First-principles data

YTaCo4B4 (P4/mmm) | r2SCAN meta-GGA | calculated band gap E_g: 0.0 eV
SrNi5Ge3 (Cmcm) | HSE06 hybrid DFT | calculated band gap E_g: 0.0 eV
AlCu2Pt6 (P4_2/mnm) | r2SCAN meta-GGA | calculated band gap E_g: 0.0 eV
CsPdS (C2/m) | HSE06 hybrid DFT | calculated band gap E_g: 0.0 eV
Br6Cs2InLa (P2_1/c) | HSE06 hybrid DFT | calculated band gap E_g: 3.7 eV
Ca2IrO6Rh (C2/m) | HSE06 hybrid DFT | calculated band gap E_g: 0.0 eV
Co2FO3 (Cmce) | r2SCAN+U | calculated band gap E_g: 0.1 eV
F7FrTl2 (Cmmm) | HSE06 hybrid DFT | calculated band gap E_g: 3.8 eV